[r2SCAN meta-GGA] orthorhombic B3As2Sb in Imm2, +2.4% biaxial strain in (010), no Poisson relaxation: energy relative to the unstrained cell = 17.06 meV/atom, mean in-plane stress, positive in tension = 7.217 GPa
[r2SCAN meta-GGA] hexagonal MgSn5 in P-62m, +2.25% strain applied along the [0001] axis: volume = 26.2 Å³ per atom
[r²SCAN0] Cs2Li4Br5Cl in I-42m, at 1 GPa: calculated band gap = 7.13 eV
[SevenNet-0 (machine-learned potential)] monoclinic La4YSi2O12 in Cm: volume = 14.1 Å³ per atom
[DFT (PBEsol)] SiSe2 in I-42d, on the lattice of GeSe2: hole mass (harmonic mean over directions) = 0.970 m_e
[r2SCAN meta-GGA] orthorhombic Ag2GeSeTe2 in Cmc21: formation energy = -0.12 eV per atom
[HSE06 hybrid DFT] MgRhAgGa in F-43m (remark: without LO-TO splitting): highest zone-center phonon frequency = 276 cm⁻¹
[EAM (force field)] Pt2Cu5Ag in I4/mmm (remark: doubtful: the cell and its end members may not have kept one structure): energy of mixing from PtCu3 and PtAg3 in the Pm-3m structure = 55.61 meV/atom
[DFT (PBEsol)] tetragonal ordered Pd2Si0.25Ge0.75 in I4mm: density of states within about 0.4 eV of the Fermi level = 0.204 states/eV per atom, shear modulus (Hill average) = 45.98 GPa, Young's modulus (Hill average) = 126.9 GPa, highest zone-centre vibration of the computed cell = 392.3 cm⁻¹, energy of mixing from Pd2Si and Pd2Ge in the P4/nmm structure = 1.928 meV/atom, Poisson's ratio (Hill average) = 0.380
[PBE0] rhombohedral SrRuCdH6 in R3m: calculated band gap = 4.36 eV
[optB88-vdW] Pb3Sn2S4Se in R3m: volume = 26.6 Å³ per atom
[TM] monoclinic Y6Sb3Te2Se in C2/m: formation energy = -1.43 eV per atom
[PET-OMat-S (machine-learned potential)] tetragonal Pd4Au3Al in I4/mmm: shear modulus (Hill average) = 37.14 GPa, Young's modulus (Hill average) = 102.9 GPa, elastic constant C11 = 189.4 GPa, elastic constant C12 = 110.5 GPa, elastic constant C13 = 145.1 GPa, elastic constant C33 = 178.9 GPa
[rVV10] tetragonal MgSn2GeO4 in I4mm: formation energy = -1.61 eV per atom
[MACE-MPA-0 (machine-learned potential)] YSi2TaS8 in I-4m2: formation energy = -0.86 eV per atom
[r²SCAN+SOC] rhombohedral ordered SrMg0.5Zn0.5 in R3m: density of states within about 0.2 eV of the Fermi level = 0.965 states/eV per atom, mean Fermi velocity = 4.305 10⁵ m/s